DFT results

With HSE06, we obtain for Pb₃HgSSe₃ in Cm, monoclinic a mean distance from the Hg site to its 6 nearest neighbours of 3.201 Å. With PBEsol, we obtain for PbHgSn₂SeS₃ in Cm, monoclinic a mean distance from the Hg site to its 6 nearest neighbours of 2.891 Å.